Calculated properties

Calculations on tellurium-site bromine in Sb2Se2Te (R3m) (1 in 7) with rVV10 yield an energy of substitution of -0.44 eV.

With r2SCAN+SOC, we obtain for tellurium-site selenium (site 3 of 3) in Y8Sb3Te4 (C2/m) (1 in 8) (remark: doubtful: it includes the strain energy of another functional's geometry) an energy of substitution of -0.94 eV.

Calculations on mercury-site antimony in HgCN2 (mercury(II) cyanamide) (P21/c) (1 in 8) with rVV10 yield an energy of substitution of 0.14 eV.

With MACE-MPA-0 (machine-learned potential), we obtain for mercury-site gallium in AgCuHgGeTe4 (I-4) (1 in 5) an energy of substitution of -0.22 eV.

Calculations on bismuth-site selenium in eulytite-type BGO (1 in 8) with r²SCAN yield an energy of substitution of 5.10 eV.

Calculations on titanium-site hafnium (next to 4 Pt, 4 Ti and 4 Zn) in Ti3Pt2Zn (Pmma) (1 in 12) with optB86b-vdW (remark: doubtful: it includes the strain energy of another functional's geometry) yield an energy of substitution of 0.18 eV.

With PBEsol+SOC, we obtain for antimony-site germanium in ordered TiP0.5Sb0.5 (P63/mmc) (1 in 8) an energy of substitution of 0.43 eV.

With PET-OMat-S (machine-learned potential), we obtain for beryllium-site cobalt in BeTe (beryllium telluride) (F-43m) (1 in 16) an energy of substitution of 1.44 eV.

Calculations on Fe substituting for Ni (site 2 of 3) in Pd3Ni3GeSi5 (P4mm) (1 in 12) with PET-OMat-S (machine-learned potential) yield an energy of substitution of 0.11 eV.

Calculations on platinum-site lithium in Pt2Al3 (P-3m1) (1 in 12) with HSE (remark: doubtful: it includes the strain energy of another functional's geometry) yield an energy of substitution of 2.62 eV.

Calculations on indium-site silicon in InPS2Se2 (P1) (1 in 6) with r2SCAN+D3(BJ) yield an energy of substitution of 1.83 eV.

With PET-OMat-S (machine-learned potential), we obtain for niobium-site yttrium in ilmenite LN (1 in 8) an energy of substitution of 2.02 eV.

With GGA-PBEsol, we obtain for lead-site gallium (site 5 of 5) in Pb5Sn2Se2Te5 (Cm) (1 in 15) an energy of substitution of 0.74 eV.

With GGA-PBEsol, we obtain for tin on a lattice site in body-centered cubic gold (1 in 54) an energy of substitution of -0.17 eV.

Calculations on Al substituting for Sn (4-fold site) in BaIr2Sn2 (Cmme) (1 in 12) with PET-OMat-S (machine-learned potential) yield an energy of substitution of -0.35 eV.

Calculations on Cd substituting for Zn in K2NaZnF6 (I4/m) (1 in 4) with r²SCAN yield an energy of substitution of 1.13 eV.